Ca2O6PtZn (P21/c) / r2SCAN / Zn 3d electron count per atom (filled states): 9.9 / centroid of the occupied Zn 3d PDOS (EF = 0): -4.86 eV / Pt 5d electron count per atom (filled states): 7.1 / centroid of the occupied Pt 5d PDOS (EF = 0): -5.07 eV / O 2p electron count per atom (filled states): 5.1 / centroid of the occupied O 2p PDOS (EF = 0): -2.65 eV
Cl5KRb2Zn (I4/mcm) / r2SCAN+rVV10 / absolute value of the nuclear quadrupole coupling constant of potassium: 0.921 MHz / highest nuclear quadrupole resonance frequency of potassium: 0.461 MHz / electric field gradient (EFG) Vzz at zinc nuclei: -0.69 ×10²¹ V/m² / electric field gradient asymmetry η at the zinc nucleus: 0.00 / absolute value of the nuclear quadrupole coupling constant of zinc: 2.02 MHz / highest nuclear quadrupole resonance frequency of zinc: 0.607 MHz
Rb2AgSnBr5 (Cmc21) / r2SCAN+rVV10 / electric field gradient (EFG) Vzz at silver nuclei: 9.12 ×10²¹ V/m² / electric field gradient asymmetry η at the silver nucleus: 0.43 / electric field gradient (EFG) Vzz at tin nuclei: 2.44 ×10²¹ V/m² / electric field gradient asymmetry η at the tin nucleus: 0.94
MgO20Ti11 (Cm) / HSE06 / largest magnitude of the magnetisation integrated over one Ti-centred atomic sphere: 0.67 μB
Co2HfMn (Fm-3m) / r2SCAN / 400–700 nm absorption cross section per volume of a sphere in water in the small-particle limit: 9.4 μm²/μm³ / 700–1350 nm absorption cross section per volume of a sphere in water in the small-particle limit: 6.3 μm²/μm³
BaMo6Te6 (P-6) / r2SCAN+rVV10 / mean atomic volume: 27 Å3/atom
Ba2In7Sn (P-4m2) / r2SCAN / 400–700 nm absorption cross section per volume of a sphere in water in the small-particle limit: 13 μm²/μm³ / 700–1350 nm absorption cross section per volume of a sphere in water in the small-particle limit: 4.5 μm²/μm³
AuK2O6Pu (I4/mmm) / r2SCAN / hull distance: 41 meV per atom / cohesive energy Ec: 4.32 eV atom⁻¹ / D_calc: 6.60 g cm⁻³ / formation energy with SOC: -1.846 eV atom⁻¹
SrIrF5 (C2/c) / r2SCAN / average Sr Bader charge: 1.75 e / average Ir Bader charge: 1.78 e / average F Bader charge: -0.71 e
CaMgPtGa (Amm2) / r2SCAN / first-neighbor distance r(Pt–Ga): 2.64 Å / first-neighbor distance r(Mg–Pt): 2.68 Å / first-neighbor distance r(Ca–Pt): 2.83 Å
ClHILa (P63mc) / r2SCAN+rVV10 / La 5d electron count per atom (filled states): 1.8 / La 4f electron count per atom (filled states): 0.2 / band center ε_4f − E_VBM of occupied La states: -1.16 eV / H 1s electron count per atom (filled states): 1.1 / band center ε_1s − E_VBM of occupied H states: -1.47 eV / I 5p electron count per atom (filled states): 5.2
IrNiO6Sr2 (P1) / r2SCAN+U shifted to the HSE06 gap / long-wavelength refractive index: 2.52 / high-frequency dielectric constant ε∞: 6.37 / real refractive index (589 nm): 3.07 / birefringence in the long-wavelength limit: 0.066 / 589 nm birefringence: 0.314 / threshold energy for direct absorption of 1 per micrometer: 2.01 eV